Ta2Sn [Pnma, orthorhombic], element: Sn / PBEsol, harmonic / softest optical mode frequency at q = 0 in GGA-PBEsol (negative if unstable) 72 cm⁻¹ / PBEsol wavenumber of the highest mode at q = 0 with no LO-TO correction 205 cm⁻¹ / lowest cell-doubling zone-boundary phonon frequency from PBEsol (imaginary frequencies given as negative) 38 cm⁻¹ / PBEsol frequency of the most unstable phonon mode (negative, or 0 if no mode is unstable) 0 cm⁻¹ / maximum lattice vibrational frequency at the PBEsol level 210 cm⁻¹ / mean vibrational frequency calculated with the PBEsol functional 137 cm⁻¹
KTh2Se4S2 [Immm] / r2SCAN+rVV10 / formation energy per atom -1.78 eV atom⁻¹
Li2CuP2 [I-4m2, tetragonal] / r2SCAN / ρph(300 K) along the best-conducting direction (r2SCAN) 11.19 micro-ohm cm / resistivity anisotropy ρ_max/ρ_min (r2SCAN) 1.18 / ρph(77 K) from Ziman's formula with r2SCAN 1.47 micro-ohm cm / r2SCAN relative temperature coefficient of the electron-phonon resistivity, d(ln ρ)/dT, at room temperature 0.39 % per K / Drude momentum relaxation time at room temperature calculated with r²SCAN 17.7 fs / intraband plasma energy at the r2SCAN level 4.71 eV
CaCo2B2 [I4/mmm, tetragonal] / phonons alone in r2SCAN, at 300 K / electron MFP at room temperature from r²SCAN 21.8 nm
AlI3 [R-3, rhombohedral] / a calculation of effective masses (r2SCAN on HSE06+D3's structure, without spin-orbit coupling) / direction-averaged hole mass 1.33 m_0 / electron density-of-states effective mass 0.81 m_0 / electron effective mass in the lightest direction 0.72 m_0 / electron effective mass in the heaviest direction 1.11 m_0 / energy of the next band above the CBM at the same k-point, relative to the CBM 1.47 eV / DOS effective mass md* for holes 4.30 m_0
Rb2CaTiO4 [I-4, tetragonal] / r2SCAN / formation energy per atom -2.72 eV atom⁻¹
ordered LiIn0.5Al0.5 [F-43m, cubic] / r2SCAN / formation energy per atom -0.27 eV atom⁻¹
ThIr2Si2 [I4/mmm, tetragonal] / r2SCAN / net magnetization 0.00 μB per atom
CaAl2S4 [I-4, tetragonal] / r2SCAN+rVV10 / maximum zone-center phonon frequency without the nonanalytic correction 472 cm⁻¹ / wavenumber of the most intense Raman band in the 120–400 cm⁻¹ region 280 cm⁻¹ / absolute Raman efficiency of the dominant line in the 120–400 cm⁻¹ window 332.8 10⁻⁹ per cm and steradian / total Raman scattering efficiency in the 120–400 cm⁻¹ range (excluding LO modes) 624.9 10⁻⁹ per cm and steradian / Raman area ratio A_peak/A_total (strongest peak within 120–400 cm⁻¹ over full spectrum) 48 %
TlBiP2S6 [P21, monoclinic] / r2SCAN+rVV10 / formation energy per atom -0.44 eV atom⁻¹
Li2PbSn2 [Cmmm, orthorhombic], compare: mixture / PBEsol against the same mixture / PBEsol energy relative to the mixture of competing phases 44 meV/atom
AgYS2 [Fd-3m, cubic] / r2SCAN / electron density-of-states effective mass 1.343 m_0 / electron effective mass in the lightest direction 0.871 m_0 / electron effective mass in the heaviest direction 0.871 m_0 / energy of the next band above the CBM at the same k-point, relative to the CBM 0.00 eV / DOS effective mass md* for holes 3.689 m_0 / hole effective mass in the lightest direction 0.68 m_0
KNa2Bi3 [P4/mmm] / r2SCAN+rVV10, for the best-conducting or the mean polarisation / first plasmon energy Ep (best-conducting or mean polarisation) 3.64 eV
hexagonal La2O2S / r2SCAN+rVV10 / maximum zone-center phonon frequency without the nonanalytic correction 411 cm⁻¹ / wavenumber of the most intense Raman band in the 120–400 cm⁻¹ region 350 cm⁻¹ / absolute Raman efficiency of the dominant line in the 120–400 cm⁻¹ window 274.7 10⁻⁹ per cm and steradian / total Raman scattering efficiency in the 120–400 cm⁻¹ range (excluding LO modes) 467.5 10⁻⁹ per cm and steradian / Raman area ratio A_peak/A_total (strongest peak within 120–400 cm⁻¹ over full spectrum) 51 %
LiGaGeSe4 [I-4, tetragonal] / r2SCAN+rVV10 / computed energy band gap 2.14 eV
ScTi3As2 [I4mm, tetragonal] / r2SCAN / mean imaginary relative permittivity ε″ due to interband transitions in the 800–2500 nm range 28.9 / mean absorption cross section per unit volume of a small sphere in water at wavelengths from 700 to 1350 nm 5.4 μm² per μm³ / mean absorption cross section per unit volume of a small sphere in water at wavelengths from 400 to 700 nm 17.2 μm² per μm³